HSE06 run on O vacancy with added NH near the interface of SiO2 on Si(001) (model 2), z = 0.2 Å into amorphous SiO2, with z = 0 at interface 1 (remark: one site in one model; shallow levels aren't counted) finished: charge state stable for all Fermi levels in the Si band gap = 0.00 e